First-principles data

Formula, Symmetry, System, Theory, Remark, Result
hexagonal TaN, P-6m2, Os diffusing interstitially, r2SCAN meta-GGA, not checked against measurements, "migration energy in the (001) plane 1.80 eV; upper bound on the barrier to 3D long-range migration, E_m 3.53 eV; solution energy at the highest saddle point, relative to bulk Os 14.93 eV"
diffusion of the interstitial N along the (114)[1-10] symmetric tilt grain boundary in C11b MoSi2, -, -, RPBE, not checked against measurements, "migration energy barrier in the [1-10] direction 1.52 eV; migration energy barrier in the [22-1] direction 1.52 eV; lowest activation energy for migration along the boundary minus that in the bulk 0.65 eV; migration barrier in the easiest direction minus the bulk's, plus the segregation energy -1.59 eV"
diffusion of the pair of substitutional S and a vacancy on Al sites in bulk CsCl-type RuAl, -, -, DFT (PBEsol), "not checked against measurements; the defect's lowest form includes an antisite, and might come apart; not relaxed in its magnetic state", migration energy 3.20 eV
hexagonal Ti3SiC2, P6_3/mmc, Os diffusing interstitially, PBEsol on r²SCAN geometries, not checked against measurements, "migration energy in the (001) plane 1.15 eV; upper bound on the barrier to 3D long-range migration, E_m 8.93 eV; solution energy at the highest saddle point, relative to bulk Os 2.44 eV"
Ni2Si, Pnma, "Ni migration by the vacancy mechanism, self-diffusion, axes b < a < c", r2SCAN meta-GGA, not checked against measurements; activation energies built on it missed their lab check, "migration energy in the (100) plane 1.13 eV; upper bound on the barrier to 3D long-range migration, E_m 1.40 eV"
cubic TaC, Fm-3m, "vacancy-mediated Os diffusion, substituting for Ta, as a complex with a vacant Ta site", PBEsol on r²SCAN geometries, not checked against measurements; activation energies built on it missed their lab check, "migration barrier in all three dimensions 4.94 eV; highest saddle-point energy for solute jumps, relative to the most stable solute–vacancy pair 3.35 eV"
trigonal Ta2N, P-31m, Cr diffusing interstitially, optB86b-vdW on r²SCAN geometries, not checked against measurements, "migration energy in the (001) plane 0.80 eV; migration barrier in all three dimensions 0.94 eV; solution energy at the highest saddle point, relative to bulk Cr 6.86 eV; relative energy of the true interstitial configuration, referenced to the most stable configuration with the atom on a host site 0.07 eV; interstitial migration energy E_m along a path that never takes a substitutional site 0.73 eV"
cubic AlRh, Pm-3m, "vacancy-mediated Nb diffusion, substituting for Rh, as a complex with a vacant Rh site", PBEsol on r²SCAN geometries, not checked against measurements; an upper bound; activation energies built on it missed their lab check, "migration barrier in all three dimensions 3.56 eV; highest saddle-point energy for solute jumps, relative to the most stable solute–vacancy pair 2.65 eV"
orthorhombic RhSi, Pnma, "vacancy-mediated Au diffusion, Rh-substitutional, in a pair with V_Rh, axes chosen so that c > a > b", PBEsol on r²SCAN geometries, not checked against measurements; an upper bound; activation energies built on it missed their lab check, "diffusion barrier along [010] 3.14 eV; upper bound on the migration barrier within the (001) plane 3.30 eV; highest saddle-point energy for solute jumps, relative to the most stable solute–vacancy pair 2.65 eV"
tetragonal TaTiN2, I4_1/amd, "vacancy-mediated Ag diffusion, alloy with ordered site occupancy, diffusing atom at a N lattice site, forming a pair with a missing N atom", RPBE on r²SCAN geometries, not checked against measurements; activation energies built on it missed their lab check, "diffusion barrier along [010] 2.53 eV; upper bound on the barrier to 3D long-range migration, E_m 2.67 eV; highest saddle-point energy for solute jumps, relative to the most stable solute–vacancy pair 1.79 eV"
orthorhombic TiSi2, Cmcm, "vacancy-mediated W diffusion, on the Ti site, paired with a V_Ti, axes a < c < b", r2SCAN meta-GGA, not checked against measurements; an upper bound; activation energies built on it missed their lab check, "diffusion barrier along [100] 5.49 eV; upper bound on the migration barrier within the (010) plane 5.64 eV; upper bound on the barrier to 3D long-range migration, E_m 6.97 eV; highest saddle-point energy for solute jumps, relative to the most stable solute–vacancy pair 4.70 eV"
diffusion of the pair of substitutional Mg and a vacancy on Al sites along the Σ5 (310)[001] symmetric tilt grain boundary in L12 Al3Sc, -, -, DFT (PBEsol), not checked against measurements, "migration energy barrier in the [001] direction 1.32 eV; migration energy barrier in the [1-30] direction 2.19 eV; lowest activation energy for migration along the boundary minus that in the bulk 0.30 eV; migration barrier in the easiest direction minus the bulk's, plus the segregation energy -1.05 eV"
hexagonal MoC, P-6m2, Os diffusing interstitially, RPBE on r²SCAN geometries, not checked against measurements, "migration energy in the (001) plane 1.49 eV; upper bound on the barrier to 3D long-range migration, E_m 3.35 eV; solution energy at the highest saddle point, relative to bulk Os 10.83 eV; relative energy of the true interstitial configuration, referenced to the most stable configuration with the atom on a host site 0.15 eV; interstitial migration energy E_m along a path that never takes a substitutional site 1.71 eV"
trigonal W2C, P-31m, Fe diffusing interstitially, r2SCAN meta-GGA, not checked against measurements, "migration energy in the (001) plane 1.50 eV; migration barrier in all three dimensions 1.55 eV; solution energy at the highest saddle point, relative to bulk Fe 5.09 eV"
transport of a substitutional Ti atom with an accompanying vacancy on the Al sublattice along the Σ3 (111)[1-10] symmetric tilt grain boundary of CsCl-prototype IrAl, -, -, DFT (PBEsol), not checked against measurements, "migration energy barrier in the [1-10] direction 1.82 eV; migration energy barrier in the [11-2] direction 1.82 eV; lowest activation energy for migration along the boundary minus that in the bulk -1.76 eV; migration barrier in the easiest direction minus the bulk's, plus the segregation energy -0.92 eV"
Mo2C, Pbcn, "Ti migration by the interstitial mechanism, axes a < c < b", r2SCAN meta-GGA, not checked against measurements, "diffusion barrier along [001] 1.02 eV; migration barrier in all three dimensions 1.16 eV; solution energy at the highest saddle point, relative to bulk Ti 5.14 eV"